r²SCAN gives MoNiIr2 (space group I4/mmm, tetragonal) an absorption of a small sphere in water (400 to 700 nm) of 6.1 μm²/μm³ and an absorption of a small sphere in water (700 to 1350 nm) of 3.5 μm²/μm³.
r²SCAN predicts that Ni9Ga2Ge (space group P4/mmm) has an absorption of a small sphere in water (400 to 700 nm) of 17 μm²/μm³ and an absorption of a small sphere in water (700 to 1350 nm) of 2.6 μm²/μm³.
r²SCAN predicts that YAuZn3 (space group Cmcm, orthorhombic) has an absorption of a small sphere in water (400 to 700 nm) of 26 μm²/μm³ and an absorption of a small sphere in water (700 to 1350 nm) of 3.2 μm²/μm³.
r²SCAN predicts that Ti2AgAl (space group P4/mmm, tetragonal) has an absorption of a small sphere in water (400 to 700 nm) of 16 μm²/μm³ and an absorption of a small sphere in water (700 to 1350 nm) of 5.6 μm²/μm³.
r²SCAN gives ScPuSe2 (space group R-3m, rhombohedral) an absorption of a small sphere in water (400 to 700 nm) of 34 μm²/μm³ and an absorption of a small sphere in water (700 to 1350 nm) of 7.6 μm²/μm³.
r²SCAN predicts that IrAuB (space group Fddd, orthorhombic) has an absorption of a small sphere in water (400 to 700 nm) of 13 μm²/μm³ and an absorption of a small sphere in water (700 to 1350 nm) of 5.2 μm²/μm³.
r²SCAN gives VGa (space group P4/mmm, tetragonal) an absorption of a small sphere in water (400 to 700 nm) of 10 μm²/μm³ and an absorption of a small sphere in water (700 to 1350 nm) of 5.5 μm²/μm³.
r²SCAN predicts that ScB2C2 (space group Pbam, orthorhombic) has an absorption of a small sphere in water (400 to 700 nm) of 19 μm²/μm³ and an absorption of a small sphere in water (700 to 1350 nm) of 14 μm²/μm³.